wurtzite-stannite Cu2HgGeS4 (Pmn21): theory against experiment

Density
- lab: 5.5185 g/cm³ (high-temperature orthorhombic, calculated from X-ray cell)
- calculated, r2SCANh: 5.52 g/cm³
- calculated, HSE06: 5.435 g/cm³
- calculated, r2SCAN: 5.51 g/cm³
- calculated, r2SCAN+rVV10: 5.59 g/cm³

Band gap
- lab: 1.6 eV (high-temperature orthorhombic)
- calculated, r2SCAN: 0.36 eV
- calculated, mBJ: 0.63 eV
- calculated, r2SCAN0: 2.08 eV
- calculated, HISS: 1.84 eV
- calculated, HSE06: 1.23 eV
- calculated, r2SCAN+rVV10: 0.38 eV
- calculated, DD-RSH-CAM with spin-orbit coupling: 1.58 eV
- calculated, LDA: 0.24 eV
- calculated, AK13: 0.77 eV
- calculated, GLLB-SC: 1.08 eV
- calculated, PBEsol+U: 0.38 eV
- calculated, TPSSh: 0.93 eV
- calculated, vdW-DF3-opt2: 0.00 eV
- calculated, r2SCANh: 1.04 eV